* Mg3TiRh4 in R-3m: PBEsol (remark: without LO-TO splitting) highest Γ-point phonon frequency 330 cm⁻¹